At the HSE06 on r2SCAN geometries level, a Zn atom (bonded to 4 O; 3.01 Å from the defect) at interstitial H (charge -1; as H on metal; nearest metals Zn at 1.7 Å, Zn at 1.9 Å, Zn at 2.1 Å, Ga at 2.7 Å and Zn at 2.7 Å) in low-density amorphous InGaZnO4 (5.53 g/cm³) (remark: such values missed their lab check; a learned potential made the glass; usually not the lowest form at this charge) shows a quadrupole coupling C_Q of ⁶⁷Zn of 30.3 MHz.